compound; case; theory; remark; result
Si vacancy near the Si₄O₅N₂/Si(001) interface; depth 0.6 Å in Si (interface 2), 2 O + 2 Si coordination; DFT-HSE06; "one site in one model; one charge is only metastable; includes a wider rearrangement of the stack; the carrier is trapped on other atoms nearby; this method missed its lab check; includes rebonding"; "vertical level above valence band of Si (charge +1 to 0) 0.74 eV; relaxation energy after the vertical transition (charge +1 to 0) 1.24 eV; mass-weighted displacement ΔQ between the charge states (+1/0) 20.7 amu^½ Å"
near-interface O interstitial in SiO₂/Si(110); 1.7 Å into the Si from interface 1, bonded to 2 Si at charge 0, bonded to 2 Si at charge -2; DFT-HSE06; "one site in one model; one charge is only metastable; its rebonding leaves an atom further out short of a bond; the defect moves or rebonds away from this site; its depth differs with its charge; this method missed its lab check; includes rebonding"; "vertical level above valence band of Si (charge -1 to 0) 0.17 eV; relaxation energy after the vertical transition (charge -1 to 0) 3.75 eV; mass-weighted displacement ΔQ between the charge states (0/-1) 13.6 amu^½ Å"